DFT results

| crystal | space group | theory | remark | energy of mixing ΔE_mix (reference states: ZnS and ZnSe, both in space group P63mc) [meV/atom] |
|---|---|---|---|---|
| Zn6SeS5 | P31m | r2SCAN+D3(BJ) | - | 3.513 |
| Zn₂SeS | Cm | optB86b-vdW+U | doubtful: it includes the strain energy of another functional's geometry | 6.133 |